First-principles data

amorphous GaZnO_x (Ga/Zn = 5/1), Ga atom (neighbours O at 1.81, 1.82 and 1.87 Å; nearest metal Ga at 2.80 Å; 1.83 Å from the defect) with the most spin in its sphere at an O vacancy holding one H (charge 0; as H on metal; the missing O was bonded to 2 Ga and 1 Zn; nearest metals Ga at 1.7 Å, Ga at 1.8 Å, Zn at 2.4 Å, Ga at 2.9 Å and Ga at 3.1 Å) | LAK on r²SCAN geometries (remark: not checked against measurements; a learned potential made the glass; the isotropic part lacks core polarization; this form is never the stable one in HSE06) | ⁶⁹Ga Fermi-contact hyperfine constant: 1144 MHz | principal value of A(⁶⁹Ga) with the smallest magnitude: 1069 MHz | ⁶⁹Ga hyperfine coupling Ayy (intermediate-magnitude principal value): 1070 MHz | ⁶⁹Ga hyperfine principal value (largest in magnitude): 1292 MHz